First-principles data

1. B7P2As3Sb2 in #160: HSE06 volume per atom 14.2 A^3/atom
2. Ca-Pd-Cu-Zn compound CaPdCuZn in #160: HSE06 electronic density of states near the Fermi level (within about 0.2 eV) 0.344 states/eV per atom, average band velocity magnitude at E_F 9.386 10⁵ m/s